First-principles data

TaV₂Ni₆Hg₃ (Cmmm), with the lattice vectors of TaV₂Ni₆Zn₃ by AM05 => electronic density of states near the Fermi level (within about 0.4 eV) 0.686 states/eV per atom
ScIr₂In (Fm3̄m) by HSE06 => computed electronic band gap 0.00 eV
InAl3As4 (I4/mmm) by CHGNet 0.3.0 (machine-learned potential) => average volume per atom 20.3 Å^3/atom
Kr (Fm3̄m), external pressure of 4 GPa by rVV10 => threshold energy for strong absorption (10 per micrometer) 8.000 eV, reflectance R at λ = 589 nm 6.469 %, optical constant n at 589 nm 1.682, extinction coefficient at 589 nm 0.000, optical constant n at 193 nm 1.900, extinction coefficient at 193 nm 0.000; vs measured: Kr (solid, Fm-3m) at ambient pressure: refractive index = 1.346 (at 546.1 nm, solid at the triple point)
Hf₄FeCu₃ (Pmmm) by PBEsol => unit-cell parameter a 3.114 angstrom, b 4.531 angstrom, unit-cell parameter c 9.017 angstrom, D_calc 12.54 g/cc, average nearest-neighbour interatomic distance 2.699 angstrom, distance from copper to the closest atom in its first coordination shell 2.715 angstrom
Pd3NiSn2Sb6 (R-3), +1.5% biaxial strain in the (10-10) plane, other dimensions held by BEEF-vdW => electronic density of states near the Fermi level (within about 0.4 eV) 0.450 states/eV per atom
BaYCu2Ga2 (P-3m1) by HSE06 => computed electronic band gap 0.00 eV
Li₂PdAl (F4̄3m) by LDA => electronic density of states near the Fermi level (within about 0.2 eV) 0.368 states/eV per atom, average vF 8.488 10⁵ m/s, Hill-averaged shear modulus GH 34.51 GPa, E_Hill 90.29 GPa, second-order elastic constant C11 99.46 GPa, second-order elastic constant C12 67.99 GPa